Simulation summary

unsupported (110) nanosheet comprising 8 cationic layers of m-ZrO2 (P21/c), H2O adsorbed on both faces, 3 per 39 Å² on each; r2SCAN on r2SCAN+rVV10 geometries (remark: the same calculation in r2SCAN+rVV10 missed its lab check); surface formation energy (mean of both faces, relative to the crystal and free H2O at 0 K): -0.31 J/m²; [E(slab + n H2O) − E(bare slab) − n E(H2O)]/n: -1.444 eV
freestanding (101)-oriented HfO2 thin film 8 cation layers thick, cut from the ferroelectric orthorhombic Pca2_1 phase, [001] polar axis, 1×2 in-plane cell, 3 OH⁻ per 73 Å² cell bound to the positive side, each balanced by one H⁺ bound to the negative side; r2SCAN+rVV10 (remark: not checked against measurements); average cation Bader charge in cation layer 1 (counted from the positive polar surface): 2.62 e; average cation Bader charge in cation layer 2 (counted from the positive polar surface): 2.65 e; average cation Bader charge in cation layer 3 (counted from the positive polar surface): 2.66 e; average cation Bader charge in cation layer 4 (counted from the positive polar surface): 2.66 e; average cation Bader charge in cation layer 5 (counted from the positive polar surface): 2.66 e; average cation Bader charge in cation layer 6 (counted from the positive polar surface): 2.66 e
gaseous NCCC; ωB97M-V//ωB97X-D3(BJ) (remark: not checked against measurements); adiabatic electron affinity E_ea: 4.50 eV
gaseous Si(CF3)F2, name: difluoro(trifluoromethyl)silicon; B2GP-PLYP-D3(BJ)//ωB97X-D3(BJ); adiabatic electron affinity E_ea: 2.63 eV
gas-phase reaction Hf(CH3O)3Cp + cyclo[OSiH2OSiH2OSiH2] → Hf(OSiH2OSiH2OSiH2(cyclo[CHCHCHCHCH]))(CH3O)3, second reactant: a molecular model of a siloxane ring of three Si; surface modeled: silica; PW6B95-D3(BJ)//ωB97X-D3(BJ) (remark: not checked against measurements); enthalpy barrier at 298 K with respect to the free reactants on the singlet potential energy surface: 121.0 kJ/mol
gadolinium and tantalum co-doped ZrO2, antipolar orthorhombic phase (Pbca), at 12.5% and 12.5% of cation sites, respectively, zero stress, one Zr24Gd4Ta4O64 special quasirandom structure (SQS); DFT-r2SCAN (remark: not checked against measurements; 4f levels left out); calculated band gap (counting any defect levels): 3.90 eV
the reaction SiBr2I2* → SiBrI2* + Br* on Si-terminated hexagonal MoSi2(10-11); r2SCAN+rVV10//rev-vdW-DF2 (remark: the same calculation in rev-vdW-DF2 missed its lab check; the surface itself rearranges); activation energy from the adsorbed reactant: 0.57 eV; transition-state energy referenced to the vapor-phase reactant: -0.12 eV
1T-HfSe2 monolayer, free-standing, with adjacent upper-face and lower-face Se vacancies at minimum separation and one Ag atom; HSE06+rVV10 on r2SCAN+rVV10 geometries (remark: not checked against measurements; the empty opening is metastable; leaving the opening costs more); through-plane migration barrier across the sheet from the landing site: 1.07 eV